Computed values

r²SCAN gives a Zn atom (bonded to 4 O; 3.33 Å from the defect) at an O vacancy holding two H (charge +2; as one H on metal and a hydroxyl; the missing O was bonded to 2 Ga and 1 Zn; nearest metals Ga at 1.7 Å, Zn at 2.0 Å, Ga at 2.9 Å, Zn at 3.0 Å and Ga at 3.3 Å) in amorphous oxide of Ga and Zn in the atomic ratio 1:5 (remark: such values missed their lab check; a learned potential made the glass; the sign means little, as η is near 1) an electric quadrupole interaction constant C_Q(⁶⁷Zn) of -18.9 MHz and an EFG asymmetry parameter η of 0.94. r²SCAN predicts that a Zn atom (bonded to 4 O; 2.35 Å from the defect) at interstitial H (charge -1; as a hydroxyl; nearest metals Zn at 2.4 Å, Zn at 2.4 Å, Zn at 2.4 Å, Zn at 2.6 Å and Zn at 2.7 Å) in amorphous In-Zn oxide (In:Zn = 1:5) (remark: such values missed their lab check; a learned potential made the glass; metals trap two of the electrons, and in HSE06 such forms are almost never as stable as charge +1; includes a lasting rearrangement of the glass; the sign means little, as η is near 1) has an electric quadrupole interaction constant C_Q(⁶⁷Zn) of 21.5 MHz and an EFG asymmetry parameter η of 0.90. LAK on r²SCAN geometries predicts that a Zn atom (bonded to 4 O; 3.63 Å from the defect) at an O vacancy (charge +2; the missing O was bonded to 2 Ga and 1 Zn; nearest metals Ga at 1.9 Å, Zn at 2.0 Å, Ga at 2.7 Å, Ga at 3.3 Å and Zn at 3.4 Å) in amorphous Ga-Zn oxide (Ga:Zn = 1:1) (remark: such values missed their lab check; a learned potential made the glass) has an electric quadrupole interaction constant C_Q(⁶⁷Zn) of -21.4 MHz. r²SCAN gives a Zn atom (bonded to 4 O at 1.94 to 2.04 Å) in amorphous oxide of In and Zn in the atomic ratio 1:3 (melt-quench model no. 5, without defects) (remark: such values missed their lab check; a learned potential made the glass; the sign means little, as η is near 1) an electric quadrupole interaction constant C_Q(⁶⁷Zn) of 13.0 MHz and an EFG asymmetry parameter η of 0.95. HSE06 on r²SCAN geometries predicts that a Zn atom (bonded to 3 O; to 4 O without the defect; 2.74 Å from the defect) at an O vacancy (charge +2; the missing O was bonded to 1 Ga and 3 Zn; nearest metals Zn at 2.5 Å, Zn at 2.7 Å, Zn at 2.8 Å, Zn at 2.9 Å and Ga at 3.0 Å) in amorphous oxide of Ga and Zn in the atomic ratio 1:2 (remark: such values missed their lab check; a learned potential made the glass; includes a lasting rearrangement of the glass; the sign means little, as η is near 1) has an electric quadrupole interaction constant C_Q(⁶⁷Zn) of -51.7 MHz. HSE06 on r²SCAN geometries predicts that a Zn atom (bonded to 4 O; 3.24 Å from the defect) at an O vacancy holding one H (charge -1; as H on metal; the missing O was bonded to 1 In, 1 Ga and 1 Zn; nearest metals Zn at 1.7 Å, Ga at 1.7 Å, In at 2.3 Å, In at 2.8 Å and Zn at 3.2 Å) in amorphous 2:1:3 indium-gallium-zinc oxide (remark: such values missed their lab check; a learned potential made the glass; it may ionize in a larger cell; metals trap two of the electrons, and in HSE06 such forms are almost never as stable as charge +1) has an electric quadrupole interaction constant C_Q(⁶⁷Zn) of 23.5 MHz. r²SCAN predicts that a Zn atom (bonded to 4 O; 2.97 Å from the defect) at interstitial H (charge -1; as H on metal; nearest metals Zn at 1.8 Å, In at 2.0 Å, Zn at 2.8 Å, Zn at 3.0 Å and In at 3.0 Å) in amorphous oxide of In and Zn in the atomic ratio 1:2 (remark: such values missed their lab check; a learned potential made the glass; usually not the lowest form at this charge) has an electric quadrupole interaction constant C_Q(⁶⁷Zn) of 45.2 MHz and an EFG asymmetry parameter η of 0.34. HSE06 on r²SCAN geometries predicts that a Zn atom (bonded to 4 O; 2.53 Å from the defect) at an O vacancy holding two H (charge +2; as one H on metal and a hydroxyl; the missing O was bonded to 2 Ga and 1 Zn; nearest metals Ga at 1.8 Å, Ga at 1.9 Å, Zn at 2.6 Å, Zn at 3.2 Å and Ga at 3.4 Å) in amorphous 1:3:6 indium-gallium-zinc oxide (remark: such values missed their lab check; a learned potential made the glass; the sign means little, as η is near 1) has an electric quadrupole interaction constant C_Q(⁶⁷Zn) of -31.4 MHz. r²SCAN gives a Zn atom (bonded to 4 O; 2.97 Å from the defect) at interstitial H (charge +1; as a hydroxyl; nearest metals In at 2.5 Å, In at 2.6 Å, In at 2.7 Å, Ga at 2.7 Å and Zn at 3.0 Å) in amorphous 5:1:6 indium-gallium-zinc oxide (remark: such values missed their lab check; a learned potential made the glass) an electric quadrupole interaction constant C_Q(⁶⁷Zn) of 18.7 MHz and an EFG asymmetry parameter η of 0.31.